Computed values

r²SCAN+rVV10 gives Cs4BiSbCl12 (I41/amd) a VB1–VB2 splitting of 0.32 eV.